According to HSE, the (20-1) surface of monoclinic germanium arsenide (C2/m) (As termination above 2 As, from the bulk band edges) has an ionization potential of 4.87 eV.
According to HSE, the (001) surface of F4 K1 Mo1 Na1 O2 (P4/nmm) (O termination above Na, from the bulk band edges) has an ionization potential of 8.98 eV.
At the HSE level, the (100) surface of N12 P6 Se1 Zn4 (I-43m) (2 N termination above P₄Se, from the bulk band edges) shows an ionization potential of 8.35 eV.
At the HSE level, the (001) surface of Sr3CuPtO6 (C2/c) (ending in Sr over O, from the bulk band edges) shows an ionization potential of 4.44 eV.
According to HSE, the (71-1) surface of Ga4TiO8 (C2/m) (ending in Ga4TiO8 over Ga4TiO8, from the bulk band edges) has an ionization potential of 8.72 eV.
At the r²SCAN+rVV10 level, the (010) surface of C14H28Cu2O20 (P-1) (ending in H (out of HO) over H, H (out of H2O), HO (out of H2O), O (out of HO) and H, from the bulk band edges) shows an ionization potential of 5.49 eV.
At the HSE level, the (100) surface of Ba3 Bi2 O6 (I4/mmm) (Ba3 Bi2 O6 termination above Ba3 Bi2 O6, from the bulk band edges) shows an ionization potential of 2.15 eV.
According to r²SCAN, the (100) surface of PZT 25/75 (I4mm) (half a layer of Pb₄O₄ termination above ZrTi₃O₈, from the bulk band edges) has an ionization potential of 5.35 eV.
At the r²SCAN+rVV10 level, the (332) surface of barium phosphide (Ia-3) (Ba termination above Ba, half a layer of P, Ba₂P₂, Ba₃P₂ (out of Ba₅P₂) and Ba, from the bulk band edges) shows an ionization potential of 2.71 eV.
According to r²SCAN+rVV10, the (100) surface of pentahydroborite (CaB₂O(OH)₆·2H₂O) (H termination above O, from the bulk band edges) has an ionization potential of 6.94 eV.
At the r²SCAN level, the (111) surface of Ru2TiSi (Fm-3m) (ending in Ti over Ru, from the bulk band edges) shows an ionization potential of 2.84 eV.
At the HSE level, the (113) surface of Ba3Sc2O5S (P4/mmm) (ending in half a plane of Sc2S over 2 O, from the bulk band edges) shows an ionization potential of 3.39 eV.
According to HSE, the (111) surface of antifluorite magnesium silicide (Mg termination above Si, from the bulk band edges) has an ionization potential of 3.35 eV.
According to HSE, the (112) surface of CuAu-I GaAlAs₂ (GaAlAs₂ termination above GaAlAs₂, from the bulk band edges) has an ionization potential of 5.56 eV.
According to HSE, the (100) surface of K2Na3SiP3 (Pnma) (ending in K over Na, from the bulk band edges) has an ionization potential of 2.79 eV.
At the r²SCAN level, the (001) surface of B12 Mg1 Si2 (Pnma) (MgB₆ termination above Si, from the bulk band edges) shows an ionization potential of 5.30 eV.